Simulation summary

compound; system; functional; remark; shortest Si-O bond length between adsorbate and surface [Å]; minimum H-bond length, surface O-H···Cl (H···acceptor distance) [Å]; largest-magnitude change in Si-Cl bond length on adsorption (signed) [Å]; largest-magnitude change in Si-H bond length on adsorption (signed) [Å]
SiH2Cl2 adsorbed on hydroxylated MgO(111), with 13.1 bridging OH per nm²; coverage 1.09 per nm², intact; r²SCAN+rVV10; "at best metastable, as a reacted form is lower in r2SCAN+rVV10; a bond of the surface opens"; 1.70; 2.20; 0.349; -0.005